First-principles data

Compound  Space group  Theory  Elastic stiffness coefficient c44 [GPa]  Isotropic Poisson ratio (VRH)  Longitudinal wave speed cL in a polycrystal [km s⁻¹]  Transverse acoustic velocity vT in polycrystalline form [km s⁻¹]  Debye temperature (elastic) [K]
CrHfAs2  P-3m1, no. 164  PET-OMat-S (machine-learned potential)  110.9  0.234  4.736  2.789  348.1